Calculated properties

Calculations on an extra Ca atom in amorphous SiOCN with 11% H (charge +2, mean over cells' lowest sites) with r²SCAN (remark: this method missed its lab check; the glass is a bond-switching model) yield a d_min(Ca–X), X = any neighbouring atom of 2.44 Å.